## Sr3(BO3)P (space group P6_3/mmc)
r2SCAN results
density: 3.83 g/cm³
energy above competing phases: -44 meV/atom
cohesive energy: 5.51 eV/atom

## SrLa5Se8 (space group I-4)
r²SCAN+rVV10 results
density: 6.26 g/cm³
energy above competing phases: 5 meV/atom
cohesive energy: 5.55 eV/atom
states at Fermi level: 0.60 per eV per atom

## C2N2Se (space group Cmce)
r²SCAN+rVV10 results
density: 2.16 g/cm³
energy above competing phases: 731 meV/atom
cohesive energy: 4.83 eV/atom

## Sc3SbS (space group Pnma)
r²SCAN+rVV10 results
density: 4.65 g/cm³
energy above competing phases: 22 meV/atom
cohesive energy: 5.10 eV/atom
states at Fermi level: 0.50 per eV per atom

## HfTa3N6 (space group P21/m)
r2SCAN results
density: 13.15 g/cm³
energy above competing phases: 49 meV/atom
cohesive energy: 7.25 eV/atom
states at Fermi level: 0.13 per eV per atom

## Tm2GeO5 (space group Pnma)
r2SCAN results
density: 8.16 g/cm³
energy above competing phases: 11 meV/atom

## Hf3ZrN (space group P2/m)
r²SCAN+rVV10 results
density: 11.53 g/cm³
energy above competing phases: 8 meV/atom
cohesive energy: 7.04 eV/atom
states at Fermi level: 0.49 per eV per atom

## Zr5Ge2Sb2 (space group Cmce)
r2SCAN results
density: 7.29 g/cm³
energy above competing phases: 3 meV/atom
cohesive energy: 5.49 eV/atom
states at Fermi level: 0.39 per eV per atom

## Mg31Ru32AlP32 (space group Cm)
r2SCAN results
density: 5.95 g/cm³
energy above competing phases: 11 meV/atom
cohesive energy: 4.51 eV/atom
states at Fermi level: 0.40 per eV per atom

## Y5In3 (space group P6_3/mcm)
r2SCAN results
density: 5.56 g/cm³
energy above competing phases: 21 meV/atom
cohesive energy: 4.01 eV/atom
states at Fermi level: 1.19 per eV per atom

## Nb2AlB6 (space group P6/mmm)
r²SCAN+rVV10 results
density: 5.70 g/cm³
energy above competing phases: 37 meV/atom
cohesive energy: 6.65 eV/atom
states at Fermi level: 0.27 per eV per atom

## ordered Hf1.5Zr0.5N (space group Amm2)
r2SCAN results
density: 11.65 g/cm³
energy above competing phases: 9 meV/atom
cohesive energy: 7.08 eV/atom
states at Fermi level: 0.40 per eV per atom